Simulation summary

* BaO6SrWZn (F-43m): PBEsol (remark: doubtful: the cell and its end members may not have kept one structure) E_mix (ref. Ba2ZnWO6 and Sr2ZnWO6, both Fm-3m) 4.563 meV/atom